Calculated properties

| Crystal | Space group | System | Functional | Remark | Result |
|---|---|---|---|---|---|
| bare Ru(0001) | - | reaction C6H17N2Si* + NH3 → SiMe2(NMe2)2 + NH2* at a full inhibitor layer of bis(dimethylamino)dimethylsilane (bound by SiMe2(NMe2)2 → SiC6H17N2* + ½ H2; 1.9 per nm²), 1.57 nm² cell | r²SCAN+rVV10 | the reference surface relaxed to a lower form | QTAIM charge of the reacting C atom at the transition state -1.21 e; QTAIM charge of the reacting H atom at the transition state 0.39 e |
| IGZO (InGaZnO₄) | P2/m | O self-interstitial (Oᵢ), Ga and Zn ordered in rows, charge -1, spin 1/2, about Cs symmetry, nucleus: In with 7 O at 2.17 to 2.36 Å, 3.94 Å from the atom with the most spin | DD-PBE0 on HSE06 geometries | this charge is never the stable one; the state is in doubt; the isotropic part lacks core polarization | A_iso(¹¹⁵In) -80.6 MHz; anisotropic ¹¹⁵In hyperfine interaction constant b (A∥ = a + 2b) 2.18 MHz |
| m-hafnium dioxide | - | Al–H defect pair (Al_{Hf}–Hᵢ), charge -1, spin 1/2, about C1 symmetry, nucleus: H with 1 O at 0.97 Å and 1 Hf at 2.56 Å, part of the defect, 2.56 Å from the atom with the most spin | DD-PBE0 on HSE06 geometries | this charge is never the stable one | isotropic component of the ¹H hyperfine tensor 2.29 MHz; electron–nuclear dipolar coupling A_dip of ¹H (A∥ = A_iso + 2A_dip) 1.89 MHz; ∫(ρ↑ − ρ↓) dV over the atom's Voronoi cell 0.007 electrons |
| anatase-phase TiO₂ in which 1 Y and 1 Ta replace Ti atoms in a cell of 16 formula units | - | minimum-energy configuration among those examined, at zero applied stress | PBEsol | the same calculation in r2SCAN+rVV10 missed its lab check; the rutile cell can't hold a distortion that may lower it; these methods wrongly put other TiO2 phases below rutile | total energy with respect to the rutile phase -51.5 meV per formula unit |
| P substituting for Cu at the Σ5 (310)[001] symmetric tilt grain boundary in θ-CuAl2 | - | substituting for Cu 1.3 Å from the boundary plane, one solute atom per 0.91 nm² | r2SCAN | not checked against measurements; the solute relaxes over 1 Å off that site | impurity segregation energy with respect to a substitutional lattice site in bulk CuAl₂ (negative if bound) -0.46 eV |
| amorphous SiO2 with 4.1 OH per nm² | - | surface O atom (bonded to Si, and to B of the adsorbate; accepting an H bond from O; 0.7 Å below the adsorbate-free surface's top heavy atom) beside reacted BH3 (split into BH2 (on O) and H (on Si)), coverage 0.69 per nm² | r²SCAN on r²SCAN+rVV10 geometries | one small patch, and a learned potential made the glass; the surface is metastable, as it has a lower form; other products may be lower | ground-state partial charge on O from Bader analysis -1.60 e; atoms-in-molecules (AIM) charge on O with the core vacancy present and its charge counted -0.91 e |
| amorphous 4:1:1 indium-gallium-zinc oxide | - | In atom (with a share of the trapped electrons; neighbours O at 2.07, 2.21, 2.21, 2.38 and 2.42 Å; nearest metal Ga at 2.86 Å; 1.81 Å from the defect) at an O vacancy holding one H (charge -1; as H on metal; the missing O was bonded to 4 In; nearest metals Ga at 1.7 Å, In at 1.7 Å, In at 1.8 Å, In at 3.2 Å and Zn at 3.6 Å) | LAK on r²SCAN geometries | such values missed their lab check, which had only other elements; a learned potential made the glass; it may ionize in a larger cell; metals trap two of the electrons, and in HSE06 such forms are almost never as stable as charge +1; the sign means little, as η is near 1 | nuclear quadrupole interaction constant C_Q(¹¹⁵In) -129 MHz; electric-field-gradient (EFG) asymmetry η 0.87 |
| gas-phase dissociative electron attachment e⁻ + AlMe3(PH3) → AlMe2(PH3)⁻ + CH3 | - | - | B2GP-PLYP-D3(BJ)//ωB97X-D3(BJ) | not checked against measurements | thermochemical threshold E_th(0 K) 2.96 eV |
| silicon (Si) | - | substitutional W dopant (WSi), charge 0, spin 1, about Td symmetry, nucleus: W with 4 Si at 2.44 to 2.45 Å, part of the defect and with the most spin | DD-PBE0 on HSE06 geometries | - | ∫(ρ↑ − ρ↓) dV over the atom's Voronoi cell 1.504 electrons |
| clean (111) surface of copper | - | F atom (bonded to 3 Cu of the surface) of reacted ClF (split into F (on Cu) and Cl (on Cu)), coverage = 1.14/nm2 | PBEsol ΔSCF on r²SCAN+rVV10 geometries | its lab check passed, but had no case like this; other products may be lower | F 1s BE (vs. E_F, one-point calibration to experiment) 683.19 eV |
| 4H-silicon carbide | - | interstitial F (Fᵢ), polytype 4H, defect charge -1, defect conc. 1E20/cm3, excl. free-carrier scattering | PBEsol (partly with r²SCAN force constants) + T-matrix and Boltzmann transport | the same calculation in r2SCAN missed its lab check on dopants that give free carriers; the defect's scattering is probably a little low; from a small supercell, whose images affect the defect strongly | κ_L (⊥ c, 300 K) 305 W/(m K); κ_L ∥ c at 300 K 263 W/(m K) |
| elementary step CH₃NH* + * → CH₂NH* + H* on Co(0001) | - | - | harmonic transition-state theory on optB88-vdW//rev-vdW-DF2 | the same calculation in rev-vdW-DF2 missed its lab check on barriers | log10 k_fwd (s⁻¹) at 200 °C 5.9; log10 k_fwd (s⁻¹) at 300 °C 7.1; log10 k_fwd (s⁻¹) at 400 °C 7.9; log10 of the reverse rate coefficient in s⁻¹ per surface site at 300 °C, for unit coverages of the reacting species 6.5 |